Simulation summary

At the PET-OMAD-S (machine-learned potential) level, rock salt lithium chloride in Fm-3m (under biaxial strain of +2% in the (110) plane) shows a lowest zone-center optical phonon frequency (negative if imaginary) of 159.1 1/cm.
At the PBEsol level, intermetallic ScAuGa in P6_3mc shows a density of states N(E) averaged over approximately EF ± 0.2 eV of 0.590 states/eV per atom.
At the PBE+D3(BJ) level, InAlN2 in P3m1 shows a computed Eg of 0.90 eV. In experiments on Al0.5In0.5N (alloy, wurtzite, P63mc), the optical gap is 2.56 eV (film, sputtered on sapphire, degenerate n-type 10^20-10^21 cm-3, Burstein-Moss shifted).
At the PET-MAD-S 1.6 (machine-learned potential) level, half-Heusler SnAuMg in F-43m (remark: without LO-TO splitting) shows a highest phonon wavenumber at q = 0 (without LO–TO splitting) of 213 1/cm.
At the PET-OMAD-S (machine-learned potential) level, the sodium tin phosphide NaSnP in P6_3mc shows a single-crystal elastic constant C44 of 12.38 GPa, a νH of 0.254, a vL (polycrystal) of 3.771 km/s, a vt (polycrystal) of 2.165 km/s and a Debye characteristic temperature from elastic data of 244.9 K.
According to HSE06, the scandium aluminum arsenide ScAlAs2 in P3m1 has a computed Eg of 2.27 eV.
According to optB88-vdW, intermetallic ScNbSn4 in I422 (remark: doubtful: it includes the strain energy of another functional's geometry) has a formation energy of -0.03 eV per atom.
At the SevenNet-0 (machine-learned potential) level, In2CaAsP in P6_3mc shows a formation energy of -0.60 eV per atom.
At the PBEsol level, the iron cobalt oxide Fe3Co3O8 in R-3m shows a computed Eg of 0.00 eV.
According to PW91, intermetallic CoIr in P4/mmm has a computed Eg of 0.00 eV.
At the HSE06 level, MnSnCl6 in R3 (+3% biaxial strain in the (0001) plane, other dimensions held) shows a magnetic moment per atom of 0.62 μB per atom.
At the CHGNet 0.3.0 (machine-learned potential) level, NbSiC2 in P3m1 (under uniaxial strain of +0.75% in the [1-100] direction) shows an atomic volume of 12.3 Å^3/atom.
According to PBEsol, Pb3GeSe4 in Pm-3m has a bulk modulus B of 58 GPa.
According to PBE, YGa2AlO6 in R3 has a conduction-band effective mass of 0.33 mₑ.
At the PET-MAD-S 1.6 (machine-learned potential) level, the mercury lead phosphide Hg2PbP2 in P-4m2 (under an applied pressure of 1.5 GPa) shows an atomic volume of 23.1 Å^3/atom.
At the PBE+U level, Ni2V2O3F9 in C2 shows a formation energy of -2.35 eV per atom.
According to PBEsol, 3C-silicon carbide in F-43m (under uniaxial strain of +0.75% in the [110] direction) has a directionally averaged hole effective mass (harmonic mean) of 0.491 mₑ, an E_strain of 0.766 meV per atom and a uniaxial stress σ (positive in tension) of 3.363 GPa. Experiment gives unstrained SiC (3C, F-43m) a hole mass of 0.45 m_e.
At the PBEsol level, TiSi3O8 in P-4m2 (Pmm2 ordering) shows an E − E(P-4m2 ordering) of 0.000 meV per atom.
According to r2SCAN+rVV10, InYB2N4 in Cm (under an applied pressure of 10 GPa) (remark: without LO-TO splitting) has a highest phonon wavenumber at q = 0 (without LO–TO splitting) of 1384 1/cm.
At the PBE level, the manganese copper antimonide MnCu7Sb4 in Amm2 (under uniaxial strain of -1% in the [001] direction) shows a d_max from Mn to its first coordination shell of 2.877 angstrom and a mean transverse normal strain of 0.401 %.
According to PBEsol, Cs5Cl3Br2 in Cmmm (remark: without LO-TO splitting) has a highest phonon wavenumber at q = 0 (without LO–TO splitting) of 135 1/cm.
At the GFN1-xTB (tight binding) level, Al3InNAs3 in Cm (under biaxial strain of +2% in the (001) plane) shows an atomic volume of 19.7 Å^3/atom.
According to PET-OMat-S (machine-learned potential), intermetallic FeNiHgPb in P4mm has an atomic volume of 17.7 Å^3/atom.
At the MACE-MPA-0 (machine-learned potential) level, Al3As2Sb in Imm2 shows a bulk modulus B of 68 GPa.
At the PBEsol level, the titanium tantalum silicide TiTaSi4 in C2/m (under biaxial strain of +1% in the (001) plane) shows a density of states N(E) averaged over approximately EF ± 0.4 eV of 0.415 states/eV per atom, an E_strain of 2.015 meV per atom and a mean in-plane stress σ∥ (positive = tensile) of 2.309 GPa.
According to PBEsol, intermetallic CeRhCd2In3 in P-4m2 (under biaxial strain of +2% in the (100) plane) has a c lattice constant of 7.585 angstrom, a theoretical density of 8.360 g/cm3, an average nearest-neighbor distance of 2.867 angstrom, a shortest Rh nearest-neighbour distance of 2.689 angstrom, a d_max from Rh to its first coordination shell of 2.796 angstrom and a strain perpendicular to the (100) plane of -1.432 %.
According to PBE0@PBE, Ge2COS in Cc ((001) plane strained biaxially by +1.5%, remaining dimensions unchanged) has a computed Eg of 3.00 eV.
According to PBE, the zirconium cobalt arsenide Zr9Co2As4 in P4/mbm has a magnetic moment per atom of 0.00 μB per atom.
At the LDA (VWN) level, strontium titanate in R3m shows a computed Eg of 1.88 eV. In experiments on SrTiO3 (perovskite), the band gap is 3.2 eV (approximate value).
According to rSCAN, a two-dimensional structure of HfSSe (+0.75% in-plane biaxial strain) has a directionally averaged hole effective mass (harmonic mean) of 0.230 mₑ, an E_strain of 1.182 meV per atom and an average in-plane stress σ2D (+ tensile, − compressive) of 0.708 N/m.
At the r²SCAN level, the manganese indium aluminum boride Mn4InAlB4 in Cmmm shows a formation energy of -0.22 eV per atom.
According to LDA, the titanium tungsten silicide Ti3WSi8 in Amm2 (using the Ti3WAl8 cell parameters) has a density of states N(E) averaged over approximately EF ± 0.4 eV of 0.701 states/eV per atom.